{"formula": "amorphous InGaZnO4", "case": "In atom (bonded to 6 O; 3.95 Å from the defect) at an O vacancy (charge 0; the missing O was bonded to 1 In, 1 Ga and 2 Zn; nearest metals In at 1.7 Å, Ga at 1.7 Å, Zn at 2.4 Å, Zn at 2.8 Å and In at 3.6 Å)", "xc": "HSE06 on r2SCAN geometries", "remark": "such values missed their lab check, which had only other elements; a learned potential made the glass", "¹¹⁵In NQCC (C_Q) [MHz]": 156}